First-principles data

With hybrid DFT (HSE06), we obtain for the complex formed by a vacancy on the hafnium sublattice and fluorine replacing oxygen (VHf–FO) in hafnium(IV) silicate (space group I41/amd, no. 141) (charge 0, spin 1/2, about C1 symmetry, nucleus: Hf with 8 O at 1.97 to 2.39 Å, 2.39 Å from the atom with the most spin) (remark: this charge is never the stable one; the isotropic part lacks core polarization) an isotropic hyperfine coupling constant of ¹⁷⁷Hf of -10.8 MHz and a ¹⁷⁷Hf dipolar HFC A_dip (A∥ = A_iso + 2A_dip) of -0.44 MHz.
Calculations on the etch step *TiBr3 + HBr(g) → *TiBr3-Br + H (on 1 O), where Br is shared with Ti (HBr splitting its H-Br bond; once the site has reacted with 3 HBr) on clean anatase TiO2 (001) slab (1.28 nm² cell) with r2SCAN+rVV10 (remark: other bonds change too; the product isn't quite the equation's; the surface is metastable, as it has a lower form) yield a zero-point vibrational energy correction to the reaction energy, separated reactants to product of 0.16 eV.
With r2SCAN on HSE06 geometries, we obtain for rhenium replacing gallium (ReGa) in beta-gallium sesquioxide (charge +2, spin 1, on the Ga site with 6 O at a mean 2.00 Å, about C1 symmetry, nucleus: Ga with 4 O at 1.81 to 1.92 Å, 3.41 Å from the atom with the most spin) a ⁶⁹Ga quadrupole coupling constant of 31.5 MHz and a spin density integrated over the atom's Voronoi cell of 0.009 electrons.
With transition-state theory with Eckart tunneling on PBE0-D3(BJ)//ωB97X-D3(BJ), we obtain for the gas-phase ligand-exchange reaction ReF6 + SiH2I2 → ReF5I + SiH2FI (remark: not checked against measurements; strong spin-orbit coupling is left out) a log10 of the high-pressure-limit rate constant (cm³ molecule⁻¹ s⁻¹) at 100 °C of -29.5, a log10 of the high-pressure-limit rate constant (cm³ molecule⁻¹ s⁻¹) at 200 °C of -26.5, a log10 of the high-pressure-limit rate constant (cm³ molecule⁻¹ s⁻¹) at 300 °C of -24.6 and a log10 of the high-pressure-limit rate constant (cm³ molecule⁻¹ s⁻¹) at 400 °C of -23.2.
Calculations on one impact of a neutral 25 eV Cl atom on rearranged amorphous Si3N4 with F and NH (incident along the normal, on a line that passes 1.77 Å from H 0.7 Å above the top and 1.30 Å from N at the top, slab at 0 K, at the moment of the greatest force on the projectile) with PBEsol on r2SCAN geometries (remark: not checked against measurements; one trajectory, not a mean; a learned potential made the glass) yield a potential energy with respect to the substrate at rest and the projectile at infinite separation of 9.65 eV.
With optB88-vdW//rev-vdW-DF2, we obtain for C2H2/NiAl(100) (Al-terminated) (remark: the same calculation in rev-vdW-DF2 missed its lab check on binding energies) a harmonic ΔG_ads at 200 °C, 10 Pa of -1.91 eV, a harmonic ΔG_ads at 300 °C, 10 Pa of -1.65 eV and a harmonic ΔG_ads at 400 °C, 10 Pa of -1.40 eV.
Calculations on the reaction Ru(CH3)Cp(CO)2* → Ru(CH3)(CO)2* + (Cp)* on Ru(0001) precovered with 7.5 NH per nm² (1.59 nm² cell) with optB88-vdW//rev-vdW-DF2 (remark: the same calculation in rev-vdW-DF2 missed its lab check on clean surfaces' barriers; the layer has a lower arrangement that the search missed; DFT didn't follow the whole path; an earlier saddle may be higher; the clean surface's value is doubtful; it binds differently on the clean surface) yield a coverage-induced shift of the transition-state energy from its clean-surface value, both relative to the gas phase of 1.65 eV.
Calculations on substitutional Al on an Mo site at the coincidence interface between tetragonal MoSi2(110) and Ru(0001) (one solute atom per 1.24 nm², matched at 7:19 surface cells, rotated by 4.2°, Ru strained by 1.6% and 1.3%) with DFT (PBEsol) (remark: the same calculation in r2SCAN missed its lab check; an idealized interface, with no sites tried inside the Ru; a lower structure may exist; a lower, rearranged form isn't counted; the conductor would break within itself first) yield a change in Griffith work of interfacial separation per solute atom (Rice-Wang, negative if embrittling), solute on the MoSi2 fracture surface of -1.00 eV.
Calculations on the complex formed by a vacancy on the lanthanum sublattice and hafnium replacing lanthanum (VLa–HfLa) in A-lanthanum sesquioxide (in its lowest form at each charge) with hybrid DFT (HSE06) (remark: not checked against measurements) yield an algebraically smallest eigenvalue of P_ij, the elastic dipole tensor, in the -2 charge state with E_F at the valence-band edge (positive if the crystal expands) of 0.8 eV, a middle principal elastic dipole moment at charge -2, Fermi level at VBM (sign convention: positive expands the crystal) of 6.1 eV and a P_1 in the -2 charge state for E_F = E_v (elastic dipole principal values ordered P_1 ≥ P_2 ≥ P_3, positive for dilatation of the crystal) of 7.5 eV.
Calculations on HfO2:(Mg,Mo) in the polar Pca2₁ phase, on 3.12% and 3.12% of cation sites respectively (stress-free, one quasi-random Hf30MgMoO64 cell, uniform polarization reversal with oxygen crossing the cation planes, through Pbcm) with HSE06 on r2SCAN+rVV10 geometries (remark: not checked against measurements) yield an activation barrier for ferroelectric switching of 189.1 meV per formula unit.
Calculations on one CO molecule in a-As2Se3 with r2SCAN on r2SCAN+rVV10 geometries (remark: not checked against measurements; a learned potential made the glass; in some cells a lower path may be missing, or one of the path's saddles is unconfirmed, so the barrier may be too low) yield an overall permeation barrier along the optimal minimum-energy path (MEP) through the glass, referenced to the isolated gas species (5-cell median) of 1.10 eV and a median migration energy E_m of 5 model cells (deepest site to the peak of the lowest-barrier path across the glass) of 0.95 eV.
Calculations on the reaction Al(N(CH3)2)2Cl* → Al(N(CH3)2)2* + Cl* on Al/Cu-terminated θ-CuAl2(101) with RPBE//rev-vdW-DF2 (remark: the top lies below the separated reactants or products) yield an energy barrier for the surface reaction from the adsorbed initial state of 0.38 eV and an E_TS relative to the gas-phase reactant of -0.52 eV.
With DFT (PBEsol), we obtain for Mn diffusion along the Σ5(210)[001] STGB in fcc Rh (remark: the same calculation in r2SCAN missed its lab check) an activation energy for migration of the Mn–vacancy pair on Rh sites along [001] of 1.22 eV, an activation energy for migration of the Mn–vacancy pair on Rh sites along [1-20] of 1.54 eV, a migration energy of the Mn interstitial or interstitialcy along [001] of 1.28 eV and a migration energy of the Mn interstitial or interstitialcy along [1-20] of 1.65 eV.
With r2SCAN with a full core hole, we obtain for the mean spectrum of 8 random O atoms in non-crystalline In–Ga–Zn oxide with [In]:[Ga]:[Zn] = 2:1:3 (defect-free, quenched sample 7, 1 eV broadening, energy scale calibrated to ZnO's measured peak) (remark: not checked against measurements; a learned potential made the glass) a cross-section at the top of the only O K-edge NEXAFS peak of 0.95 Mb.
With DFT (r2SCAN), we obtain for the complex formed by a native carbon interstitial and a native carbon interstitial (C_i–C_i) in diamond (carbon) (charge -1, C1 symmetry, local vibrational mode: the 4th highest of 9 found about its light atoms) a harmonic vibrational frequency of 1719 1/cm and a harmonic LVM frequency ω of the doubly ¹³C-labeled defect (both ¹²C replaced) of 1688 1/cm.
With DD-RSH-CAM, we obtain for Fe on Zn's site in MgZn7Se8 (space group F-43m) (an ordered alloy, on the 24g site with 4 Se neighbours at a mean 2.46 Å) a Fe–Se nearest-neighbour bond length for charge +1 of 2.42 Å, a magnitude of the Fe displacement from its lattice site for defect charge +1 of 0.01 Å, a Fe–Se nearest-neighbour bond length for charge 0 of 2.51 Å and a magnitude of the Fe displacement from its lattice site for defect charge 0 of 0.01 Å.
Calculations on the gas-phase ligand exchange In(C2H5)F2 + Zn(C2H5)2 → In(C2H5)2F + Zn(C2H5)F with PBE0-D3(BJ)//ωB97X-D3(BJ) (remark: not checked against measurements) yield a reaction enthalpy ΔH_r (298 K) of -34.0 kJ mol⁻¹.
Calculations on an O atom (bonded to 3 In and 1 Zn; 3.06 Å from the defect) at an O vacancy holding one H (charge -1; as H on metal; the missing O was bonded to 1 In and 2 Ga; nearest metals In at 1.8 Å, Ga at 1.8 Å, Ga at 2.4 Å, Zn at 2.8 Å and In at 2.9 Å) in non-crystalline In–Ga–Zn oxide with [In]:[Ga]:[Zn] = 2:3:1 with LAK on r2SCAN geometries (remark: such values missed their lab check; a learned potential made the glass; metals trap two of the electrons, and in HSE06 such forms are almost never as stable as charge +1) yield a NQCC C_Q for ¹⁷O of -1.51 MHz.
Calculations on the complex formed by scandium replacing zirconium and magnesium replacing zirconium (ScZr–MgZr) in m-zirconium(IV) oxide (in its lowest form at each charge) with hybrid DFT (HSE06) (remark: the pair may not be bound; not checked against measurements) yield a ΔE_f (q = -3, E_F = E_VBM) at a hydrostatic volume change ΔV/V_0 = -1.5% of 55 meV, a ΔE_f (q = -3, E_F = E_VBM) at a hydrostatic volume change ΔV/V_0 = +1.5% of -9 meV, a strain-induced shift in formation energy under -2% in-plane biaxial strain on (001), q = -3, E_F = E_VBM of 322 meV, a strain-induced shift in formation energy under +2% in-plane biaxial strain on (001), q = -3, E_F = E_VBM of -207 meV, a change in defect formation energy at -1% strain under uniaxial stress along [100], charge state -3, Fermi level at the VBM of 119 meV and a change in defect formation energy at +1% strain under uniaxial stress along [100], charge state -3, Fermi level at the VBM of -114 meV.
Calculations on an ordered monolayer of the carboxylic acid C9H18O2 (R-COOH → RCOO* + ½ H2, R = octyl) on pristine Ti(0001) (5.39 molecules per nm², 2 per cell) with optB88-vdW on rev-vdW-DF2 geometries (remark: not checked against measurements; r2SCAN+rVV10's magnetism here may be an artefact; noisy by about 0.05 eV) yield a work function of the bare surface of 4.58 eV.
With binary-encounter-Bethe (BEB) theory on G0W0 levels//ωB97X-D3(BJ), we obtain for gaseous CoCp(PMe3) (name: (cyclopentadienyl)(trimethylphosphine)cobalt) (remark: not checked against measurements) an electron collisional ionisation rate coefficient in a Maxwellian plasma with kT_e = 2 eV of 2e-15 m³/s, an electron collisional ionisation rate coefficient in a Maxwellian plasma with kT_e = 3 eV of 1e-14 m³/s, an electron collisional ionisation rate coefficient in a Maxwellian plasma with kT_e = 5 eV of 5.1e-14 m³/s and an electron collisional ionisation rate coefficient in a Maxwellian plasma with kT_e = 10 eV of 2.3e-13 m³/s.
Calculations on a surface Si atom (bonded to O and 2 C, and to O of the adsorbate; 1.7 Å below the adsorbate-free surface's top heavy atom) beside reacted atomic O (turned into CH3O (with CH3 from the slab, on Si)) on amorphous SiO2 with 2.1 OSiMe3 and 2.1 OH per nm² (coverage 0.69 per nm²) with PBEsol ΔSCF on r2SCAN+rVV10 geometries (remark: its lab check passed, but had no case like this; one small patch, and a learned potential made the glass; the surface is metastable, as it has a lower form; other products may be lower) yield a Si 2p3/2 BE (vs. E_vac of the adsorbate-free surface, one-point calibration to experiment) of 106.18 eV and a Si 2p3/2 CLS relative to the substrate component of -1.94 eV.
With r2SCAN on HSE06 geometries, we obtain for cadmium replacing silicon (CdSi) in zinc-blende Si0.5Ge0.5 (an ordered alloy, charge -1, spin 1/2, about Cs symmetry, nucleus: Si with 4 Ge at 2.39 to 2.41 Å, 6.2 Å from the atom with the most spin, mean of 2 alike) (remark: sensitive to the k-mesh) a spin density integrated over the atom's Voronoi cell of 0.026 electrons.
With DFT (r2SCAN), we obtain for a free-standing 2.25 nm thick (100) film of HfN (space group Fm-3m) (10 atomic layers) a density of states at the Fermi level of 0.293 states/(eV atom).
Calculations on hexagonal wurtzite CdS (P6₃mc) containing 5.5×10²⁰ Al per cm³ on Cd sites, 2.78% of them (periodic array of neutral dopants, at the undoped r2SCAN+rVV10 lattice, no spin-orbit coupling) with DFT (r2SCAN) (remark: not checked against measurements) yield an ε_F − ε_c of 0.936 eV.
With HSE06 on r2SCAN geometries, we obtain for an In atom (neighbours O at 2.12, 2.17, 2.18, 2.26 and 2.31 Å; H at 1.94 Å; nearest metal Zn at 3.22 Å; 1.94 Å from the defect) at interstitial H (charge -1; as H on metal; nearest metals In at 1.9 Å, In at 2.0 Å, In at 2.9 Å, In at 3.1 Å and In at 3.3 Å) in amorphous indium zinc oxide with an atomic In:Zn ratio of 5:1 (remark: such values missed their lab check, which had only other elements; a learned potential made the glass; usually not the lowest form at this charge; includes a lasting rearrangement of the glass) a QCC C_Q for In-115 of 188 MHz and a η (EFG) of 0.59.
With a collision-limit estimate on PBE0-D3(BJ), we obtain for the gas-phase reaction Mo(CO)5(PH3) → Mo(CO)5 + PH3 (remark: not checked against measurements) a log10 of the upper limit to the high-pressure-limit rate constant (s⁻¹) at 200 °C of 1.3, a log10 of the upper limit to the high-pressure-limit rate constant (s⁻¹) at 300 °C of 4.2 and a log10 of the upper limit to the high-pressure-limit rate constant (s⁻¹) at 400 °C of 6.1.
With PBEsol ΔSCF on r2SCAN+rVV10 geometries, we obtain for a surface Co atom (bonded to 9 Co, and to Cl and W of the adsorbate; 0.2 Å above the adsorbate-free surface's top heavy atom; one of 3 alike) beside intact adsorbed WCl5 on pristine Co(0001) (coverage 1.19 per nm²) (remark: its lab check passed, but had no case like this; about the mean of a spin-split line) a Co 2p3/2 CLS relative to the substrate component of -0.14 eV.
With DFT (r2SCAN), we obtain for antimony replacing nitrogen (SbN) in wurtzite aluminium nitride (space group P63mc, no. 186) (net spin 0 μB at charge +6 and 1 μB at charge +5) (remark: one charge is never the lowest (negative U); an unsure charge correction; such values missed their lab check) a Franck–Condon relaxation energy in charge state +6 after a vertical transition from charge state +5 of 1.00 eV, a mean number of phonons emitted (Huang–Rhys factor) on relaxing in charge state +6 from the charge +5 geometry of 29, an effective phonon frequency ħΩ for charge state +6 in the +6/+5 configuration coordinate diagram of 29 meV, a Franck–Condon relaxation energy in charge state +5 after a vertical transition from charge state +6 of 1.08 eV, a mean number of phonons emitted (Huang–Rhys factor) on relaxing in charge state +5 from the charge +6 geometry of 32 and an effective phonon frequency ħΩ for charge state +5 in the +6/+5 configuration coordinate diagram of 29 meV.
With G0W0@ωB97X-D3(BJ)//ωB97X-D3(BJ), we obtain for gaseous RuCp(SiH3)(CO)2 (name: dicarbonyl(cyclopentadienyl)(silyl)ruthenium) (remark: not checked against measurements) a negative of the energy of occupied level 7 relative to vacuum, counted from the highest, degenerate levels grouped of 11.8 eV, a negative of the energy of occupied level 8 relative to vacuum, counted from the highest, degenerate levels grouped of 11.9 eV, a negative of the energy of occupied level 9 relative to vacuum, counted from the highest, degenerate levels grouped of 13.8 eV, a negative of the energy of occupied level 10 relative to vacuum, counted from the highest, degenerate levels grouped of 14.4 eV, a negative of the energy of occupied level 11 relative to vacuum, counted from the highest, degenerate levels grouped of 14.7 eV and a negative of the energy of occupied level 12 relative to vacuum, counted from the highest, degenerate levels grouped of 15.3 eV.
With r2SCAN ΔSCF on r2SCAN+rVV10 geometries, we obtain for an F atom (bonded to C, and to Mo of the surface) of intact adsorbed CF2 on Mo(110) with one threefold-site O atom per two top-layer Mo atoms (2×1 periodicity) (coverage 0.89 per nm²) (remark: not checked against measurements) a BE(F 1s) + Φ(adsorbate-free surface) − BE(F 1s, F bonded to C in CF2 gas) of -4.98 eV, a F 1s BE shift, initial-state part (adsorbate-free surface WF added, reference: F bonded to C in gas-phase CF2) of -0.97 eV and a F 1s BE shift due to final-state effects, referenced to F bound to C in CF2 vapor (WF of the adsorbate-free surface added to the BE) of -4.01 eV.
Calculations on potassium in an interstitial position (K_i) in B20 ruthenium monosilicide (with the pure elements as reservoirs) with hybrid DFT (HSE06) (remark: an unsure finite-size correction; a lower state may be missing; the guest may have taken a host atom's site; not checked against measurements) yield a formation energy for E_F in the middle of the band gap of 11.90 eV, a thermodynamically stable charge state at E_F = E_VBM + E_g/2 of 0.00 e, a ΔE_f(q = +1) with the Fermi energy at the VBM of 11.63 eV and a ΔE_f(q = 0) with the Fermi energy at the VBM of 11.90 eV.